Computed values

Calculations on a nearest-neighbor B_Ga–N_i pair in wurtzite gallium mononitride (charge 0, spin 1/2, about Cs symmetry, nucleus: Ga with 4 N at 1.92 to 1.94 Å, 2.97 Å from the atom with the most spin) with r2SCAN on HSE06 geometries (remark: the isotropic part lacks core polarization; in a test radical the isotropic part was over 25% off the all-electron value) yield a ⁶⁹Ga isotropic hyperfine coupling of -42.3 MHz and a ⁶⁹Ga anisotropic hyperfine parameter b (A∥ = a + 2b) of -0.82 MHz.